We ran HSE06 on r2SCAN+rVV10 geometries on Lu-doped antipolar orthorhombic Pbca Hf₀.₅Zr₀.₅O₂ with 6.25% Lu on the cation sites and 1.56% charge-compensating O vacancies on the O sites (on a (111) polar-phase template at -2% epitaxial strain, in its own energetically favored orientation, one Hf₁₅Zr₁₅Lu₂O₆₃ quasirandom configuration) (remark: not checked against measurements) and found that its E_HOMO − E_HOMO(polar Pca2_1 film), anion-aligned is -0.08 eV and its conduction-band-minimum shift from the polar Pca21 film's value, anion-aligned is -0.06 eV.
We ran r2SCAN+rVV10 on a cluster of 4 Fe atoms on the bare MgO(100) surface (most stable 3D or vertical isomer) and found that its smallest Fe-Fe separation within the cluster is 2.28 Å, its nearest-neighbour distance to surface O is 1.95 Å, its net Bader charge of the cluster is -0.16 e, its net Hirshfeld spin moment of the cluster is 13.6 Bohr magnetons and its binding energy of the cluster to the surface, relative to the free cluster in the same frozen geometry (positive if bound) is 2.68 eV.
When [Bi(C₅H₇O₂)(OH)(H₂O)₂]+ in aqueous media (roughly square pyramidal, singlet, ligand bound by 2 carbonyl O; ligand, in any protonation state: acetylacetonate) is calculated with B3LYP-D4/C-PCM with no outer waters, the highest harmonic frequency is 3821 cm⁻¹.
When the band of the torsion of CH3 bonded to three Ru (2 modes per cell) at the reacting site before the step AlMe2* → AlMe* + Me* (earlier: AlMe3 monomer dissociates at its bond to Me) on bare ruthenium (0001) substrate (1.0 nm² surface cell) is calculated with rev-vdW-DF2 (remark: such values missed their lab check in r2SCAN+rVV10; one Me had left the Al atom beforehand, which the equation doesn't show; other bonds also changed, which the equation doesn't show), the intensity-weighted harmonic frequency ΣI_iω_i/ΣI_i is 465 cm⁻¹.
When a rhenium-for-gallium substitution (Re_Ga) in alpha-gallium mononitride (charge +3, spin 1/2, about Cs symmetry, nucleus: Ga with 4 N at 1.91 to 2.05 Å, 3.28 Å from the atom with the most spin, mean of 4 alike) is calculated with PBEsol on HSE06 geometries (remark: the isotropic part lacks core polarization), the isotropic hf interaction constant a of ⁶⁹Ga is 70.9 MHz and the axial hyperfine coupling constant b of ⁶⁹Ga (with A∥ = a + 2b) is 6.52 MHz.
We ran DD-PBE0 on HSE06 geometries on the oxygen-sulfur pair (O_As–S_As) in zincblende gallium monoarsenide (charge +1, spin 1/2, about Cs symmetry, nucleus: As with 4 Ga at 2.45 to 2.46 Å, 6.23 Å from the atom with the most spin, mean of 2 alike) (remark: this charge is never the stable one; rough, as it's sensitive to the k-mesh) and found that its eQV_zz/h at the ⁷⁵As nucleus is -7.46 MHz.
We ran HISS + one-dimensional multiphonon theory with HSE06 coupling on the phosphorus-vacancy pair (P_Si–V_Ge) in zincblende Si₀.₅Ge₀.₅ (alloy with ordered site occupancy, spin-only moment 1 μ_B at charge state 0, 0 μ_B at charge state -1) (remark: the same atoms are lower as another defect; such values missed their lab check badly, and real capture can be far faster) and found that its electron capture cross section by direct multiphonon emission at 300 K for the defect in charge state 0 is 2.7e-20 cm².
When an O atom (bonded to 2 Ga and 1 Zn; 2.48 Å from the defect) at interstitial H (charge -1; as H on metal; nearest metals Zn at 1.6 Å, Ga at 1.8 Å, Zn at 2.4 Å, Ga at 3.0 Å and Zn at 3.1 Å) in amorphous Ga-Zn oxide (Ga:Zn = 1:1) is calculated with HSE06 on r2SCAN geometries (remark: such values missed their lab check; a learned potential made the glass; usually not the lowest form at this charge), the nuclear quadrupole coupling constant C_Q of ¹⁷O is 4.73 MHz.
When the reaction Ti-O + CH3OH → Ti-OCH3 + H-O of one molecule with one Ti-O bond in TiO₂ with an amorphous structure (at one 1.93 Å Ti–O bond picked for a low product, with the attacked Ti bonded to 5 O, and the leaving O to 2 Ti at 155° to the bond, with the molecule next to it before reaction) is calculated with r2SCAN+rVV10 (remark: a learned potential made the glass; other bonds change too), the distance between the attacked Ti and the leaving O is 1.91 Å, the distance between the attacked Ti and the O of the molecule is 2.37 Å, the d(O_molecule–H_transferred) is 0.97 Å and the separation between the departing oxygen and the hydrogen being transferred is 4.22 Å.
When the ligand transfer F* + Al(CH3)3 → CH3* + AlF(CH3)2, which hands CH3 to a top Zn atom (originally bonded to 4 F and 1 O; already with 1 CH3 in place of as many F; already 4.5 Å from its original site) on fluorinated hexagonal wurtzite (P6_3mc) ZnO(101̄0) with 11.9 F/nm² (1.34 nm² supercell) is calculated with HSE06-D3(BJ)//r2SCAN+rVV10 (remark: r2SCAN+rVV10 missed its lab check on barriers; a higher saddle may lie on the way; a lower path may exist; a more strongly bound state lies off this path; the barrier may be largely the molecule's release from another site; the surface is metastable, as it has a lower form), the maximum energy climb along the path through desorption, from any state to a later one is 1.53 eV.
When Si-site W impurity at the 90-degree Shockley partial dislocation in elemental silicon (Fd3̄m) (Burgers vector 1/6⟨112⟩, line along ⟨110⟩, glide plane (111), core structure: glide set, with the single-period reconstruction, one defect per 15.4 Å of line) is calculated with HSE06 on r2SCAN geometries (remark: the same calculation in r2SCAN missed its lab check; the clean core has a lower form, which was corrected for), the defect–dislocation interaction energy at defect charge q = 0, with attraction counted as positive is 1.22 eV and the defect–dislocation interaction energy at defect charge q = -1, with attraction counted as positive is 1.69 eV.
We ran PBEsol with spin–orbit coupling + Landauer transport on the asymmetric 21.8° grain boundary (1 -5 3)/(1 -17 5) (Σ21) in bcc W (remark: the same calculation in r2SCAN missed its lab check; may not be converged) and found that its resistance-area product is 1.52 fΩ m², its 1 − T̄ for electrons incident from the (1 5̄ 3) grain (T̄ = mean transmission probability) is 54.0 %, its 1 − T̄ for electrons incident from the (1 1̄7 5) grain (T̄ = mean transmission probability) is 55.5 % and its Landauer conductance per unit area is 0.3596 ×10¹⁵ S/m².
When an O vacancy near the interface of Al2O3 on In-terminated InP(001) (0.1 Å into the amorphous Al2O3 from interface 1, the upper cation-terminated (001) face of InP against Al2O3, total charge +2, reaction: H in the O vacancy + H on a nearby anion → the vacancy + H2) is calculated with r²SCAN (remark: one path at one site in one model; the reactants have a lower arrangement; not checked against measurements), the energy barrier from the initial state to the transition state is 2.36 eV and the reaction energy (negative = exothermic) is 1.51 eV.
We ran optB88-vdW//rev-vdW-DF2 on the splitting of surface-bound SiH₃N(CH₃)₂ into surface-bound SiH₂N(CH₃)₂ and H on the Co/Si-terminated (100) face of CoSi already carrying 4.3 PF₃ adsorbates per square nanometer (supercell area of 1.17 nm²) (remark: the same calculation in rev-vdW-DF2 missed its lab check on clean surfaces' barriers; an adsorbed state may be short-lived) and found that its activation energy from the adsorbed reactant is 0.27 eV.
When Si on O's site in MgZnO2 (Pmc21) (an ordered alloy, on the 2a site with 2 Mg + 2 Zn neighbours at a mean 1.98 Å) is calculated with DD-RSH-CAM, the ZPL (e⁻ capture at q = +5) is 2.96 eV, the structural relaxation energy after a defect of charge +5 captures an electron is 0.44 eV, the emission peak energy for radiative electron capture in charge state +5 is 2.52 eV and the emission linewidth at 300 K for electron capture by the +5 charge state is 0.40 eV.
When a gold-for-aluminum substitution (Au_Al) in 2H-aluminium nitride (charge -1, spin 1/2, about C3v symmetry, nucleus: N with 3 Al at 1.86 Å and 1 Au at 2.15 Å, 2.15 Å from the atom with the most spin) is calculated with r2SCAN on HSE06 geometries, the e²Qq/h (¹⁴N) is 3.46 MHz and the integrated spin magnetization in the atom's Voronoi volume is 0.291 electrons.